DFT results

| Crystal | Symmetry | Functional | Absorption of a small sphere in water (400 to 700 nm) [μm²/μm³] | Absorption of a small sphere in water (700 to 1350 nm) [μm²/μm³] |
|---|---|---|---|---|
| Zn₃Pd₂Ca₄ | C2/m | r2SCAN meta-GGA | 41 | 4.8 |
| ZnRhSrGe₂ | I-4m2 | r2SCAN meta-GGA | 17 | 11 |
| ZnMgLaCa | P4mm | r2SCAN meta-GGA | 24 | 5.7 |
| L10 PtPd | - | r2SCAN meta-GGA | 12 | 2.2 |
| Pd₄BaAs₃ | P4/mmm | r2SCAN meta-GGA | 31 | 6.2 |
| Ag₅Ca₆Sb | Immm | r2SCAN meta-GGA | 33 | 8.1 |
| Rh₃PtSe₈ | C2/m | r2SCAN+rVV10 | 14 | 6.9 |
| Al₃RhZr₃Si₂ | P-62m | r2SCAN meta-GGA | 12 | 4.5 |
| Ir₂ZrHfLa | I-4m2 | r2SCAN meta-GGA | 15 | 6.0 |
| W₂V₂Nb₃ | C2/m | r2SCAN meta-GGA | 11 | 4.5 |
| ZnPt₁₂Hf₃ | P4/mmm | r2SCAN meta-GGA | 7.9 | 2.6 |
| rocksalt ThN | Fm-3m | r2SCAN meta-GGA | 44 | 8.2 |
| FeMn₃V₄ | Pmmm | r2SCAN meta-GGA | 10 | 6.2 |
| RuNbP | Pnma | r2SCAN meta-GGA | 9.4 | 2.7 |
| GaAuMg₂ | Fm-3m | r2SCAN meta-GGA | 11 | 0.85 |
| Al₂MoTi | P4/mmm | r2SCAN meta-GGA | 15 | 5.1 |
| AgNiCa₂ | Amm2 | r2SCAN meta-GGA | 24 | 6.6 |
| IrRhCa₂Ge₂ | Ibam | r2SCAN meta-GGA | 19 | 6.3 |
| K3Na2AlF9 | P-3m1 | r2SCAN meta-GGA | 0.10 | 3.6 |
| MgLa₂SrN | P4/mmm | r2SCAN+rVV10 | 28 | 9.8 |
| Nb3Mo2Ir | Cmmm | r2SCAN meta-GGA | 10 | 2.5 |
| Ni5SiBi | P4/mmm | r2SCAN meta-GGA | 21 | 4.3 |
| VGeSb | P4/nmm | r2SCAN meta-GGA | 5.8 | 2.1 |
| AlGa₂ZnAs₄ | I-42m | r2SCAN meta-GGA | 4.6 | 17 |
| W3Mo | Cmcm | r2SCAN meta-GGA | 10 | 5.2 |
| AlCo₂U₂ | P4/mbm | r2SCAN meta-GGA | 11 | 3.5 |
| Ga₄CuPd₃Y₂ | P-4m2 | r2SCAN meta-GGA | 31 | 4.1 |
| Ag₆Mg₅Sc | Immm | r2SCAN meta-GGA | 19 | 2.9 |
| WTa₁₄Zr | Cmmm | r2SCAN meta-GGA | 19 | 3.8 |
| Cu₉Ca₂Sr | R-3m | r2SCAN meta-GGA | 29 | 3.0 |
| Mo₄V₃Ti | P4/mmm | r2SCAN meta-GGA | 11 | 4.2 |
| Ba2CaOsO6 | Fm-3m | r2SCAN meta-GGA | 3.8 | 0.37 |